First-principles data

* Ta2Cu3 in P4/nmm: HSE density of states within about 0.2 eV of the Fermi level 0.581 states/eV per atom
* BePb4S3Se2 in I4/mmm: GGA-PBEsol hole mass (harmonic mean over directions) 0.416 m_e
* CsScSe2 in C2/c: DFT-LDA hole mass (harmonic mean over directions) 1.343 m_e
* BI3 in P63/m, at 6 GPa: rev-vdW-DF2 hole mass (harmonic mean over directions) 0.555 m_e
* NiPSiO in Pmc21, on the lattice of MnPSiO: GGA-PBEsol mean distance to the nearest neighbour 1.910 Å, mean distance from the Ni site to its 5 nearest neighbours 2.424 Å
* Nb7Co in Im-3m: PET-OMat-S (machine-learned potential) formation energy 0.0 eV per atom
* CaAgTeF in P4/nmm, +0.5% uniaxial strain along [001]: HSE lattice constant a 4.168 Å, lattice constant c 9.704 Å, density 5.803 g/cm³, mean distance to the nearest neighbour 2.658 Å, shortest distance from Ca to its first shell of neighbours 2.417 Å, longest distance from Ca to its first shell of neighbours 2.417 Å
* Co2AuCu2In in P3m1, at 4 GPa: r²SCAN-L density of states within about 0.2 eV of the Fermi level 0.729 states/eV per atom, spin polarisation near the Fermi level -51.74 %, largest spin moment on one atom 1.233 μB